DFT results

Task: estimate the HSEsol result for chalcopyrite CuInS2 (I-42d) (-1.5% biaxial strain in the (001) plane).
Answer: theoretical band-gap energy 1.1 eV
In experiments on unstrained CuInS2 (tetragonal, I-42d), the band gap is 1.5 eV (direct).

Q: What does MACE-MPA-0 (machine-learned potential) give for intermetallic Mg$_6$Rh$_2$Pd (#164)?
A: The C44 is 26.33 GPa, the ν$_{VRH}$ is 0.309, the longitudinal sound speed in the polycrystalline material is 4.858 km/s, the transverse wave speed c$_T$ in a polycrystalline solid is 2.554 km/s and the Debye temperature derived from elastic moduli is 329.5 K.

Q: What does r²SCAN give for calcium aluminum oxide (Ca$_3$AlO) (#221) (+0.5% uniaxial strain along [110]) (remark: doubtful: the k-mesh, or the interpolation on it, may be too coarse)?
A: The density ρ is 2.407 g/cm^3, the shortest O–neighbor distance in the first coordination shell is 2.406 Å, the maximum distance from O to its first-shell neighbors is 2.419 Å and the average transverse strain is -0.107 %.

Q: What does TM give for ordered PdIn$_{0.5}$Ga$_{0.5}$Sn (#115)?
A: The DOS within ~0.4 eV of E$_F$ is 0.373 states/eV per atom and the ΔH$_{mix}$ relative to PdInSn (F-43m) and PdGaSn (F-43m) is 10.58 meV per atom.

Task: estimate the HSE result for Ga7As5Sb2 (I-4m2) (on the lattice of Al7As5Sb2).
Answer: theoretical smallest direct gap 0.803 eV

Task: estimate the HSE result for strontium calcium aluminum arsenide (SrCa$_2$Al$_2$As$_4$) (#12).
Answer: theoretical smallest direct gap 1.305 eV

Task: estimate the PET-OMat-S (machine-learned potential) result for RbCsMgBr$_2$Cl$_2$ (#107).
Answer: heat of formation -2.0 eV atom⁻¹

Q: What does SCAN+rVV10 give for ordered CuAl$_{0.5}$Ga$_{0.5}$SeTe (#5)?
A: The m$_e$* is 0.10 m_e.

Q: What does PET-OMAD-S (machine-learned potential) give for zirconium tungsten silicide (ZrW$_2$Si$_2$) (#127)?
A: The lowest q = 0 optical phonon frequency ν$_{opt}$ (minus sign if imaginary) is -63.36 1/cm.

Task: estimate the r²SCAN result for intermetallic LaYAg$_2$ (#225).
Answer: DOS within ~0.2 eV of E$_F$ 0.691 states/eV per atom, ⟨v$_F$⟩ 4.043 10⁵ m/s, direction-averaged Drude plasma frequency 4.639 eV and direction-averaged resistivity scaling figure of merit (ρ$_{0λ}$) 13.32 10⁻¹⁶ Ω m²

Task: estimate the GGA-PBEsol result for zirconium titanium nitride (ZrTi$_2$N$_3$) (#129) (remark: without LO-TO splitting).
Answer: ω$_{max}$(Γ) 613 1/cm

Q: What does r2SCAN+SOC give for sodium palladium boride (NaPd$_3$B) (#191)?
A: The DOS within ~0.2 eV of E$_F$ is 0.196 states/eV per atom.